DFT results

Calculations on the band of the O-H stretch of hydrogen-bonded OH bonded to Hf and Si (one mode per cell) at the reacting site after the step O-HfCl3* + H2 → O-HfHCl2* + HCl (earlier: HfCl4 binds at O-H and loses Cl as HCl) on (101) surface of α-cristobalite SiO2 with 4.9 Q³ silanols/nm² (cell area 1.6 nm²) with HSE06-D3(BJ) (remark: not checked against measurements; the product may have lower forms) yield an infrared intensity (per cell, field normal to the surface) of 0.0 km/mol.